Computed values

compound	symmetry	case	method	remark	result
orthorhombic SnSi<sub>4</sub>C<sub>2</sub>Ge<sub>3</sub>	Imm2, #44	-	GFN1-xTB (tight binding)	-	volume 18 Å³ per atom
monoclinic Mg<sub>2</sub>CdHgSe<sub>4</sub>	Pm, #6	+0.5% (100) biaxial strain	r2SCAN meta-GGA	without LO-TO splitting	highest zone-center phonon 294 cm⁻¹
rhombohedral Rb<sub>4</sub>ZnAs<sub>2</sub>	R-3m, #166	-	r2SCAN meta-GGA	-	hole mass (harmonic mean over directions) 2.004 m_e
tetragonal Ta<sub>2</sub>MoPd	P4/mmm, #123	-	HSE06 hybrid DFT	-	formation energy -0.3 eV per atom